- amorphous multicomponent oxide with In, Ga and Zn cations in a mole ratio of 2:3:1, O atom (bonded to 1 In, 1 Ga and 1 Zn; to 1 In, 1 Ga and 2 Zn without the defect; 2.30 Å from the defect) at an O vacancy (charge +2; the missing O was bonded to 2 In and 1 Ga; nearest metals In at 2.1 Å, In at 2.4 Å, Ga at 2.8 Å, Ga at 3.1 Å and Zn at 3.3 Å): DFT (r2SCAN) (remark: such values missed their lab check; a learned potential made the glass; includes a lasting rearrangement of the glass) NQCC C_Q for ¹⁷O 4.55 MHz, EFG asymmetry parameter η 0.52
- amorphous oxide of In and Ga in the atomic ratio 1:5, O atom (bonded to 3 Ga; 2.53 Å from the defect) at an O vacancy holding one H (charge -1; as H on metal; the missing O was bonded to 3 Ga; nearest metals Ga at 1.6 Å, Ga at 1.8 Å, Ga at 2.5 Å, Ga at 3.4 Å and Ga at 3.6 Å): LAK on r²SCAN geometries (remark: such values missed their lab check; a learned potential made the glass; metals trap two of the electrons, and in HSE06 such forms are almost never as stable as charge +1) NQCC C_Q for ¹⁷O 5.35 MHz
- amorphous multicomponent oxide with In, Ga and Zn cations in a mole ratio of 3:2:1, O atom (bonded to 3 In and 1 Ga; 2.90 Å from the defect) at interstitial H (charge +1; as a hydroxyl; nearest metals Ga at 2.5 Å, In at 2.6 Å, Ga at 2.6 Å, In at 2.7 Å and In at 2.8 Å): HSE06 on r²SCAN geometries (remark: such values missed their lab check; a learned potential made the glass) NQCC C_Q for ¹⁷O -1.30 MHz
- amorphous oxide of Ga and Zn in the atomic ratio 5:1, O atom (bonded to 3 Ga at 1.82 to 2.11 Å), pristine, quenched model 5: HSE06 on r²SCAN geometries (remark: such values missed their lab check; a learned potential made the glass) NQCC C_Q for ¹⁷O 3.63 MHz
- amorphous oxide of In and Ga in the atomic ratio 2:1, O atom (bonded to 2 In and 1 Ga at 1.81 to 2.17 Å), pristine, quenched model 6: DFT (r2SCAN) (remark: such values missed their lab check; a learned potential made the glass) NQCC C_Q for ¹⁷O 5.98 MHz, EFG asymmetry parameter η 0.05
- amorphous oxide of Ga and Zn in the atomic ratio 2:1, O atom (neighbours Ga at 1.86 Å (which has 5 O), Ga at 1.87 Å (4 O), Zn at 1.94 Å (3 O); 2.48 Å from the defect) at an O vacancy with one H 2.8 Å away (charge -1; as H on metal; the missing O was bonded to 2 Ga and 1 Zn; the metals nearest to the vacant site are Ga at 1.5 Å, Ga at 1.5 Å, Zn at 2.6 Å, Ga at 3.5 Å and Zn at 3.5 Å): LAK on r²SCAN geometries (remark: such values missed their lab check; a learned potential made the glass; metals trap two of the electrons) NQCC C_Q for ¹⁷O 4.67 MHz, EFG asymmetry parameter η 0.61
- InGaZnO4 quenched into the amorphous state at 270 K ps⁻¹, O atom (bonded to 1 In and 2 Ga; 3.33 Å from the defect) at an O vacancy with one H 4.6 Å away (charge +1; as H on metal; the missing O was bonded to 1 In and 3 Zn; the metals nearest to the vacant site are Zn at 1.9 Å, Zn at 2.3 Å, In at 2.6 Å, Zn at 2.9 Å and Ga at 3.2 Å): DFT (r2SCAN) (remark: such values missed their lab check; a learned potential made the glass; includes a lasting rearrangement of the glass) NQCC C_Q for ¹⁷O 4.93 MHz, EFG asymmetry parameter η 0.73
- amorphous oxide of In and Zn in the atomic ratio 1:2, O atom (neighbours Zn at 1.91 Å (which has 4 O), Zn at 1.93 Å (4 O), In at 2.15 Å (5 O); 3.14 Å from the defect) at an O vacancy (charge +2; the missing O was bonded to 1 In and 3 Zn; nearest metals Zn at 2.5 Å, In at 2.8 Å, Zn at 2.9 Å, Zn at 3.0 Å and Zn at 3.1 Å): DFT (r2SCAN) (remark: such values missed their lab check; a learned potential made the glass) NQCC C_Q for ¹⁷O 5.31 MHz, EFG asymmetry parameter η 0.54
- amorphous multicomponent oxide with In, Ga and Zn cations in a mole ratio of 3:1:1, O atom (bonded to 2 In and 2 Zn; to 3 In and 1 Zn without the defect; 3.79 Å from the defect) at an O vacancy (charge +2; the missing O was bonded to 3 In; nearest metals In at 2.4 Å, In at 2.5 Å, In at 3.0 Å, Zn at 3.1 Å and In at 3.2 Å): LAK on r²SCAN geometries (remark: such values missed their lab check; a learned potential made the glass) NQCC C_Q for ¹⁷O 1.77 MHz